Simulation summary

[r2SCAN + a Boltzmann size-effect model] CrB-type nickel monoboride, single-crystalline, specularity parameter p = 0, average over crystal orientations (remark: not checked against measurements; its bulk resistivity comes from a calculation that missed its lab check): thin-film resistivity at 295 K (5 nm thick) = 20.6 μΩ cm, thin-film resistivity at 295 K (10 nm thick) = 15.3 μΩ cm, thin-film resistivity at 295 K (20 nm thick) = 12.4 μΩ cm, thin-film resistivity at 295 K (50 nm thick) = 10.7 μΩ cm
[r2SCAN+rVV10] wurtzite ZnO with Cd on 33.3% of the cation sites, stress-free, one quasi-random Zn32Cd16O48 cell, uniform polarization reversal through the layered hexagonal structure (remark: this method missed its lab check; real films switch at far lower fields): intrinsic coercive field from the path's steepest slope (forward) = 13.8 MV/cm, intrinsic coercive field from the path's steepest slope (backward) = 14.0 MV/cm
[r2SCAN+rVV10] 1T-HfS2 (P-3m1), Si on Hf's site: Bader charge of the Si atom (defect charge +2) = 2.69 e, Bader charge of the Si atom (defect charge 0) = 2.43 e, Bader charge of the Si atom (defect charge -1) = 2.11 e, Bader charge of the Si atom (defect charge -2) = 1.90 e
[HSE06] H adatom on a freestanding 2H-WS2 monolayer (remark: such sites, shapes and spins missed their lab check): net spin moment (charge +1) = 0.0 μB, distance from the H atom to its nearest neighbour, S (charge +1) = 1.35 Å, height of the H atom above the sheet's outer atomic plane (charge +1) = 1.25 Å, Bader charge of the H atom (charge +1) = 0.11 e, net spin moment (charge 0) = 1 μB, distance from the H atom to its nearest neighbour, S (charge 0) = 1.40 Å
[HSE06] β-gallium oxide (No. 12), Cr_Ga, most stable configuration of each charge state (remark: the supercell may bias an open shell's anisotropy; not checked against measurements): transition level above the valence band top at a hydrostatic volume change of -1.5% (+1/0) = 1.243 eV, transition level above the valence band top at a hydrostatic volume change of +1.5% (+1/0) = 1.161 eV, transition level above the valence band top at -2% biaxial strain in the (001) plane (+1/0) = 1.300 eV, transition level above the valence band top at +2% biaxial strain in the (001) plane (+1/0) = 1.010 eV, transition level above the valence band top at -1% strain under uniaxial stress along [100] (+1/0) = 1.225 eV, transition level above the valence band top at +1% strain under uniaxial stress along [100] (+1/0) = 1.177 eV
[r2SCAN] amorphous In-Ga-Zn oxide (In:Ga:Zn = 5:1:6), H atom (neighbours Zn at 1.74 Å (which has 4 O); nearest O at 2.26 and 2.46 Å) at interstitial H (charge 0; as H on metal; nearest metals Zn at 1.7 Å, In at 2.5 Å, Zn at 3.1 Å, In at 3.1 Å and In at 3.3 Å) (remark: a learned potential made the glass; the structure isn't a minimum in HSE06; this form is never the stable one in HSE06): net s spin on the atom (in its PAW sphere) = 0.210 electrons
[PBEsol] isolated Rh adatom on Rh(111) with 0.25 ML of Ge substituted into the surface layer (remark: not checked against measurements; the added element's arrangement is assumed): hopping diffusion barrier in the easiest direction = 0.637 eV, barrier for exchange with a surface atom = 1.121 eV
[PBEsol] rs-AlN with 4.17 cation% Ca and 4.17 cation% Si, zero external stress, random alloy modelled by one Al44Ca2Si2N48 SQS (remark: the same calculation in r2SCAN+rVV10 missed its lab check): energy relative to the wurtzite phase = 250.5 meV per formula unit
[ωB97M-V/SMD//B3LYP-D4 with no outer waters] aqueous [NbOCl(OH)3(H2O)]⁻, distorted octahedral, singlet: Wiberg bond order from Nb to Cl = 0.27, Wiberg bond order from Nb to oxo = 1.78, lowest Wiberg bond order from Nb to hydroxide = 0.76, highest Wiberg bond order from Nb to hydroxide = 0.81, Wiberg bond order from Nb to water = 0.25
[rev-vdW-DF2//r2SCAN+rVV10] bare Mo(110) slab, reaction MeSH → CH3S* + H* (MeSH = methanethiol), 1.12 nm² surface unit cell (remark: not checked against measurements): reaction energy (from the separated reactants to the adsorbed products) = -3.23 eV
[TASK] substitutional Al on an In site with added H near the amorphous HfO2/amorphous In3GaZn2O8 interface, a-In3GaZn2O8 side of interface 1, d = 1.5 Å (remark: one site in one model; shallow levels aren't counted; the passivant doesn't stay bonded at the defect; its depth differs with its charge): stable charge across the gap of amorphous In3GaZn2O8 = 1 e
[ωB97M-V//ωB97X-D3(BJ)] gas-phase ion-pair formation e⁻ + SbH2(OEt) → SbH2⁻ + OEt⁺ (rearranged) + e⁻ (remark: not checked against measurements): thermochemical threshold energy at 0 K = 7.61 eV
[r2SCAN] rhodium aluminide (RhAl) (No. 221), (111) facet, asymmetric Al/Rh-terminated (1×1) slab, 15.5 Å thick, cut across a 0.86 Å interlayer gap and relaxed, top Al atom of the Al face: outward displacement from the bulk site = -0.10 Å, lateral displacement from the bulk site = 0.00 Å, Bader charge = 1.43 e, shortest Al-Rh distance = 2.551 Å
[ωB97M-V//ωB97X-D3(BJ)] the gas-phase dissociation TiOCl2⁺ → TiOCl⁺ + Cl (remark: not checked against measurements): dissociation energy at 0 K = 1.46 eV
[r2SCAN] amorphous In-Ga-Zn-O (In:Ga:Zn = 2:1:3), In atom (bonded to 5 O; to 6 O without the defect; 2.39 Å from the defect) at an O vacancy (charge 0; the missing O was bonded to 2 In and 2 Zn; nearest metals Zn at 1.6 Å, In at 1.7 Å, In at 2.4 Å, Zn at 2.4 Å and Zn at 3.7 Å) (remark: such values missed their lab check, which had only other elements; a learned potential made the glass): quadrupole coupling C_Q of ¹¹⁵In = -139 MHz, field-gradient asymmetry η = 0.35
[DD-PBE0 on r2SCAN+rVV10 geometries] rutile TiO2 codoped with 1 Mg_Ti and 2 F_O per 16 f.u., lowest-energy configuration found, relaxed to zero stress, space group C2/m (remark: not checked against measurements): calculated band gap = 3.26 eV